Relaxed structures from a DFT study of these cases:
- bulk wurtzite Al0.67Sc0.33N; ordered alloy with zigzag chains of the rarer cation, stress-free
- bulk fcc Al; stress-free
- a shorted capacitor of wurtzite Al0.67Sc0.33N (0001) between Al(111) electrodes; 8 cation planes thick, ordered alloy with zigzag chains of the rarer cation, fcc Al strained to fit the film, abrupt single-domain model

They can include metastable forms, forms that only their symmetry keeps from distorting, and reference structures, such as a clean host or a free molecule. Many lattices were held, and may come from another functional. Learned potentials proposed many of the starting structures, and made any amorphous part.

A periodic stack of film and electrode (72 Al, 48 N and 16 Sc atoms), relaxed in r2SCAN+rVV10 with its third lattice vector free:
136
Lattice="5.6364 0 0 0 9.8101 0 -2.6968 2.4015 32.441" pbc="T T T"
Al 2.794 1.711 0.066
Al 5.495 3.17 0.087
Al 5.565 6.596 0.104
Al 2.761 8.118 0.094
N 2.821 1.789 1.934
N -0.011 3.105 1.952
N 2.555 4.905 2.001
N -0.002 6.7 1.958
N 2.815 8.023 1.951
N 5.39 9.812 1.958
Sc 4.637 4.904 2.371
Sc 1.828 9.814 2.39
Al 4.602 1.649 2.503
Al 1.777 3.245 2.501
Al 1.781 6.565 2.518
Al 4.603 8.157 2.507
N 4.533 1.753 4.387
N 1.715 3.133 4.384
N 1.718 6.669 4.397
N 4.538 8.055 4.389
N 4.744 4.904 4.558
N 1.924 9.808 4.557
Sc 2.673 4.9 4.933
Al 2.745 1.674 4.975
Al -0.075 3.225 4.969
Al -0.073 6.582 4.972
Al 2.747 8.133 4.976
Sc -0.142 9.811 4.958
N 2.822 1.778 6.862
N 0.003 3.124 6.857
N 0.002 6.685 6.86
N 2.822 8.034 6.863
N 2.593 4.905 7.082
N -0.222 9.811 7.096
Sc 4.684 4.905 7.395
Sc 1.87 9.811 7.41
Al 4.598 1.688 7.476
Al 1.779 3.219 7.471
Al 1.78 6.591 7.47
Al 4.598 8.123 7.476
N 1.701 3.122 9.349
N 1.702 6.69 9.349
N 4.518 1.787 9.352
N 4.52 8.027 9.352
N 4.755 4.906 9.559
N 1.938 9.811 9.568
Sc 2.659 4.906 9.873
Sc -0.161 9.811 9.875
Al 2.745 1.69 9.965
Al -0.072 3.221 9.962
Al -0.072 6.592 9.961
Al 2.747 8.122 9.964
N 2.824 1.793 11.837
N 0.007 3.116 11.835
N 0.006 6.697 11.835
N 2.827 8.019 11.837
N 2.581 4.905 12.051
N -0.239 9.811 12.05
Sc -0.948 4.906 12.335
Sc 1.869 9.811 12.332
Al 4.593 1.691 12.454
Al 1.775 3.216 12.459
Al 1.775 6.596 12.453
Al 4.595 8.121 12.459
N -1.123 1.8 14.333
N 1.696 3.106 14.341
N 1.697 6.706 14.332
N -1.119 8.013 14.342
N -0.857 4.907 14.476
N 1.96 9.811 14.473
Sc 2.685 4.909 14.771
Sc -0.132 9.816 14.778
Al 2.74 1.665 14.943
Al -0.083 3.238 14.941
Al -0.074 6.571 14.944
Al 2.738 8.145 14.94
N 2.8 1.767 16.844
N -0.024 3.136 16.841
N -0.012 6.674 16.847
N 2.8 8.042 16.839
N 2.575 4.914 16.877
N -0.241 9.824 16.891
Al -1.038 1.649 17.4
Al 1.785 3.269 17.367
Sc -1.023 4.904 17.449
Al 1.789 6.551 17.397
Al -1.029 8.174 17.371
Sc 1.8 9.804 17.462
Al -1.199 3.174 20.083
Al 1.657 3.186 20.102
Al 0.268 5.621 20.141
Al 3.066 5.666 20.078
Al -1.163 8.087 20.107
Al 1.606 8.064 20.094
Al 3.083 10.527 20.135
Al 0.26 10.571 20.097
Al 0.278 2.364 22.437
Al 3.102 2.381 22.419
Al 1.703 4.818 22.424
Al 3.097 7.271 22.426
Al -1.123 9.716 22.422
Al -1.134 4.825 22.46
Al 0.277 7.271 22.452
Al 1.686 9.728 22.454
Al 0.293 3.971 24.74
Al -1.137 6.428 24.821
Al 1.679 6.447 24.835
Al 0.27 8.874 24.794
Al 3.078 8.914 24.753
Al -1.148 11.344 24.809
Al 1.693 11.349 24.802
Al 3.086 3.995 24.862
Al -1.162 8.108 27.022
Al -1.066 3.173 27.092
Al 1.669 3.224 27.12
Al 1.731 8.03 27.149
Al 0.301 10.492 27.113
Al 0.27 5.579 27.151
Al 3.131 5.616 27.297
Al 3.095 10.475 27.342
Al 3.102 2.659 29.217
Al 0.063 7.282 29.17
N 3.147 10.573 29.274
Al 1.526 4.69 29.774
Al -1.267 5.052 30.023
Al -1.195 9.409 29.98
Al 1.516 10.027 30.007
Al -0.043 2.548 30.189
Al 2.439 7.23 30.223
N -1.077 5.431 31.893
N -1.041 9.173 31.864
N 1.805 10.372 31.872
N -0.638 2.404 32.099
Sc 2.829 2.4 32.21
Sc -0.06 7.292 32.222
N 2.108 7.298 32.175
